DFT results

CrRhS₃ (space group P2₁/m) by r2SCAN+rVV10 -> formation energy -0.8 eV atom⁻¹
Ac₂I₃N (space group P-1), nonmagnetic calculation by vdW-DF-cx -> formation energy -1.6 eV atom⁻¹
FeNa₂O₇Sc₃ (space group P6₃/mmc) by r2SCAN+U -> energy gain of the lowest magnetic state found (collinear or noncollinear) over the trial's own order 18.3 meV per magnetic atom, non-collinear energy gain ΔE at fixed cell and atomic positions 23.5 meV per magnetic atom, relative spin angle θ for the closest neighbors that are not collinear 120 deg, noncollinear (NCL) energy gain ΔE vs. the lowest collinear (CL) state 18.3 meV per magnetic atom, E(lowest coplanar or collinear) − E(noncoplanar) 0.0 meV per magnetic atom, ΔE = E(FM) − E(lowest order, noncollinear included) 289 meV per magnetic atom
Cu₂NiO₃ (space group Cmmm) by r2SCAN+U -> calculated band gap 0.4 eV